Computed values

According to r²SCAN+SOC, conduction electrons in monoclinic La2SiO4(CN2) in #14 (remark: The electrons are so heavy that they may hop rather than move in bands, which the calculation assumes) has a S (900 K, doping 1e+18 cm⁻³) of -880 uV/K, a S (900 K, doping 1e+19 cm⁻³) of -682 uV/K, a S (900 K, doping 1e+20 cm⁻³) of -484 uV/K and a S (900 K, doping 1e+21 cm⁻³) of -285 uV/K.